DFT results

- clean monoclinic HfO<sub>2</sub>(001) slab, O atom (in HO2; bonded to H and O, and to Hf of the surface; donating an H bond to O) of reacted H2O2 (split into HO2 (on Hf) and H (on O)), coverage 0.95 per nm²: r²SCAN on r²SCAN+rVV10 geometries (remark: the surface is metastable, as it has a lower form; other products may be lower) initial-state Bader charge of O (no core hole) -0.77 e